Q: What does r2SCAN+rVV10 give for CsLa2Ni2Se2 (space group R-3m)?
A: The mass density is 5.88 g/cm^3, the energy relative to competing phases is 140 meV/atom, the cohesive energy Ec is 4.70 eV atom⁻¹ and the density of states at the Fermi energy is 0.39 per eV per atom.

Task: estimate the r2SCAN result for Mn3NiSi (space group Cm).
Answer: mass density 6.67 g/cm^3, cohesive energy Ec 4.06 eV atom⁻¹ and density of states at the Fermi energy 0.37 per eV per atom

Q: What does r2SCAN give for rubidium hydroxide (space group P2_1/m)?
A: The mass density is 3.38 g/cm^3, the energy relative to competing phases is 16 meV/atom and the cohesive energy Ec is 3.37 eV atom⁻¹.
In experiments on RbOH (P21/m), the density is 3.2 g/cm³ (298 K).

Task: estimate the r2SCAN+rVV10 result for ThGeO4 (space group I41/amd).
Answer: mass density 7.14 g/cm^3, energy relative to competing phases 19 meV/atom and cohesive energy Ec 6.69 eV atom⁻¹
As measured, ThGeO4 (I41/amd) has a density of 7.16 g/cm³ (zircon (β), X-ray density).

Task: estimate the PBE result for Dy5Tl4 (space group P63/mcm).
Answer: mass density 10.69 g/cm^3, energy relative to competing phases -3 meV/atom and density of states at the Fermi energy 0.79 per eV per atom

Q: What does r2SCAN give for calcite-type aluminum orthoborate (space group R-3c)?
A: The mass density is 3.60 g/cm^3, the energy relative to competing phases is 1 meV/atom and the cohesive energy Ec is 6.62 eV atom⁻¹.

Task: estimate the PBEsol result for V2SbTe (space group Pmm2).
Answer: mass density 7.22 g/cm^3 and density of states at the Fermi energy 0.70 per eV per atom

Task: estimate the r2SCAN+rVV10 result for CuMnSeI (space group P4/nmm).
Answer: mass density 5.44 g/cm^3, energy relative to competing phases 76 meV/atom and cohesive energy Ec 3.46 eV atom⁻¹